| compound | symmetry | system | functional | result |
|---|---|---|---|---|
| Au2 Ca1 La1 Pb2 | P3̄m1 | - | DFT (PBEsol) | elastic stiffness coefficient c33 66.46 GPa; elastic stiffness coefficient c44 31.60 GPa; Poisson's ratio from the Hill-averaged bulk and shear moduli 0.280; speed of sound (longitudinal, polycrystalline) 3.126 km/s; aggregate shear-wave velocity VS 1.728 km/s; Debye temperature ΘD from the average sound velocity 195.6 K |
| Al5 Ni1 Ru4 | P3m1 | - | DFT (r2SCAN) | volumetric mass density 7.194 g cm⁻³; mean nearest-neighbour distance 2.567 angstrom; lattice parameter a 2.782 angstrom; length of lattice vector c 20.59 angstrom; mean distance between the ruthenium site and the 12 closest atoms 2.694 angstrom |
| Pt2Cu7 | Immm | - | MACE-MPA-0 (machine-learned potential) | bulk modulus 154 GPa |
| Ba1 H1 Mg1 P1 | P4/nmm | fixed BaMgAsH cell | DFT (r2SCAN) | bulk modulus 35 GPa |